First-principles data

Interstitial H (charge +1; 7.6 Å into the Si from the interface; nearest its centre are H at 0.0 Å, Si at 1.6 Å and Si at 1.6 Å) in a stack of SiO2-covered Si(110) was studied in PBEsol on HSE06 geometries (remark: atoms' shifts narrowly missed their lab check; one small model of the interface), where its mean defect-induced chemical shift of the silicon 2p binding energy (initial state, 2 atoms at 1.6 Å from the defect centre) equals 0.95 eV, its initial-state Si 2p BE with the defect minus that without it, for one atom 2.9 Å from the defect center equals 0.35 eV, its mean defect-induced chemical shift of the silicon 2p binding energy (initial state, 2 atoms at 3.0 Å from the defect centre) equals 0.35 eV, its mean defect-induced chemical shift of the silicon 2p binding energy (initial state, 2 atoms at 3.2 Å from the defect centre) equals 0.36 eV, its initial-state Si 2p BE with the defect minus that without it, for one atom 3.3 Å from the defect center equals 0.40 eV and its mean defect-induced chemical shift of the silicon 2p binding energy (initial state, 4 atoms at 3.8 Å from the defect centre) equals 0.29 eV.